First-principles data

transition-state theory on r2SCAN+rVV10 gives the reaction Mo(NtBu)2(NMe2)* + H2 → MoH(NtBu)2* + HNMe2 on a-SiO2 with chemisorbed Mo(NtBu)2(NMe2) (OH: 4.1 nm⁻², bound through O, formed from Mo(NtBu)2(NMe2)2 + O-H* with HNMe2 released) (10 Pa gas pressure, 1.45 nm² cell) (remark: not checked against measurements; one patch of a glass that a learned potential made; the slab has a lower form) an E_a(from adsorbed state, 250 °C) in the Arrhenius rate law of 1.20 eV, a log10(A / s⁻¹) for the reaction from the adsorbed state at 250 °C of 10.2, a decadic logarithm of the rate coefficient in s⁻¹ for reaction out of the adsorbed state at 250 °C of -1.4, a log10(k_rev/s⁻¹) at 250 °C of 2.2, an E_a,des of the gaseous product at 250 °C (Arrhenius) of 0.90 eV and a log10 of the prefactor of desorption of the gaseous product in s⁻¹ at 250 °C of 17.4. transition-state theory on optB88-vdW//r2SCAN+rVV10 gives the reaction B2H6 → B2H6* (in which its B-H bond parts) on amorphous Si3N4 with 4.3 NH2 and 4.3 NH per nm² (1.16 nm² cell, gas at 10 Pa) (remark: r2SCAN+rVV10 missed its lab check on sticking probabilities; its edge-sharing tetrahedra may be unusually reactive; one patch of a glass that a learned potential made; the slab has a lower form) an E_a(from adsorbed state, 250 °C) in the Arrhenius rate law of 0.10 eV, a decadic logarithm of the rate coefficient in s⁻¹ for reaction out of the adsorbed state at 250 °C of 10.6 and a log10 of forward reaction events per site per second at 250 °C, disregarding the reverse reaction of 3.9. transition-state theory on optB88-vdW//r2SCAN+rVV10 gives the reaction HfCp(NMe2)3 → C11H22HfN3* + H* (by C-H scission; HfCp(NMe2)3 = (cyclopentadienyl)tris(dimethylamido)hafnium) at a full inhibitor layer of ethanethiol (bound by EtSH → C2H5S* + ½ H2; 6.1 per nm²), less one molecule per cell, on W (110), bare (10 Pa gas pressure, 1.48 nm² cell) (remark: not checked against measurements; with estimated vibrations) an E_a(from adsorbed state, 250 °C) in the Arrhenius rate law of 0.63 eV, a decadic logarithm of the rate coefficient in s⁻¹ for reaction out of the adsorbed state at 250 °C of 2.1 and a lg of the reactive collision probability at the surface at 250 °C of -12.4. transition-state theory on r2SCAN+rVV10 gives the reaction O-H* + MoO2Cl2 → O-MoO2Cl* + HCl at a full inhibitor layer of iodoethane (bound by EtI + H* → C2H5* + HI; 4.5 per nm²) on amorphous Al2O3 with 7.2 OH per nm² (1.11 nm² cell, gas at 10 Pa) (remark: not checked against measurements; a higher saddle may lie on the way; an unconfirmed saddle; one patch of a glass that a learned potential made; the slab has a lower form; with estimated vibrations) an E_a(from adsorbed state, 400 °C) in the Arrhenius rate law of 0.47 eV, a log10(A / s⁻¹) for the reaction from the adsorbed state at 400 °C of 13.2, a decadic logarithm of the rate coefficient in s⁻¹ for reaction out of the adsorbed state at 400 °C of 9.7, a log10(k_rev/s⁻¹) at 400 °C of 12.7 and a lg of the reactive collision probability at the surface at 400 °C of -1.0.